[hybrid DFT (HSE06)] near-interface V_O for SiO₂ on polar 4H-SiC faces, model 3, 5.2 Å into the amorphous SiO2 from interface 2, the C face, (000-1), of 4H-SiC against SiO2, at a site bonded to 2 Si (remark: one site in one model; a metastable level; not converged with the cell's size; this method missed its lab check): vertical charge transition level (charge +2 to +1) above the valence-band maximum of 4H-SiC = 3.31 eV, Franck-Condon relaxation energy in charge state +1 after the vertical transition from +2 = 2.19 eV, ΔQ between the relaxed geometries of charge states +2 and +1 = 4.3 amu^½ Å